{"formula": "Ir2WZn", "sg": "P4/mmm", "xc": "DFT-r2SCAN", "D(EF) with spin-orbit interaction [per eV per atom]": 0.45, "E_coh with spin-orbit coupling [eV per atom]": 5.78}
{"formula": "Al3Mg2Pd4", "sg": "C2/m", "xc": "DFT-r2SCAN", "unscreened plasma frequency [eV]": 6.07, "RMS Fermi velocity [×10⁵ m/s]": 8.17, "figure of merit ρ0λ [×10⁻¹⁶ Ω m²]": 11.5, "smallest principal plasma frequency [eV]": 5.52, "maximum plasma frequency [eV]": 6.73, "ρλ along the most favorable axis [×10⁻¹⁶ Ω m²]": 9.79}
{"formula": "Ta5W5Mo2", "sg": "C2/m", "xc": "DFT-r2SCAN", "imaginary part of the dielectric constant due to interband transitions at 3 eV": 21, "imaginary part of the dielectric constant due to interband transitions at 5 eV": 18}
{"formula": "Ga2MgN4Sn", "sg": "I-42m", "xc": "DFT-r2SCAN", "splitting of the top two valence bands [eV]": 0.00}
{"formula": "K4Nb2OS10", "sg": "Pca21", "xc": "r2SCAN+rVV10", "me*[001] [mₑ]": 2.0, "electron mass parallel to the b-axis [mₑ]": 4.9, "a-axis electron effective mass [mₑ]": 8.9}
{"formula": "SrSbO2Cl", "sg": "Cmcm", "xc": "DFT-r2SCAN", "splitting of the top two valence bands [eV]": 1.09}
{"formula": "C10H18O6", "sg": "P21/c", "xc": "r2SCAN+rVV10", "dNN(H–O) [Å]": 0.98, "dNN(C–H) [Å]": 1.09, "dNN(C–O) [Å]": 1.43}
{"formula": "Mn2O5P", "sg": "P-1", "xc": "r2SCAN+U", "dNN(P–O) [Å]": 1.53, "dNN(Mn–O) [Å]": 1.92}